DFT results

Task: estimate the DFT (PBEsol) result for BaNdV2O5 (P4/mmm) (remark: doubtful: the run may have ended in a false, metastable or unconverged electronic or spin state).
Answer: net magnetic moment μ 0.35 μB per atom

Task: estimate the DFT (PBEsol) result for CsFe2SiAs (I4mm) (spins alternating (100) planes).
Answer: net magnetic moment μ 0.00 μB per atom

Task: estimate the DFT (PBE) result for Fe$_{3}$Pt$_{3}$PdNi$_{5}$ (Pm) (uniaxial strain ε = +1% along [100]).
Answer: net magnetic moment μ 1.18 μB per atom

Q: What does DFT (PBEsol) give for W$_{3}$MoCrN$_{5}$ (P3m1) (+1% strain along the [0001] axis, no transverse cell relaxation) (remark: doubtful)?
A: The net magnetic moment μ is 0.07 μB per atom.

Q: What does PBE+U give for NbCo5O8 (R-3m)?
A: The net magnetic moment μ is 0.14 μB per atom.

Q: What does PBE+U give for Cs2CdNiF6 (P4/mmm)?
A: The net magnetic moment μ is 0.00 μB per atom.

Q: What does DFT (PBEsol) give for La$_{2}$MnTiO$_{6}$ (Fm-3m)?
A: The net magnetic moment μ is 0.10 μB per atom.

Task: estimate the optB86b-vdW result for Fe$_{2}$PtPd (P4/mmm).
Answer: net magnetic moment μ 1.60 μB per atom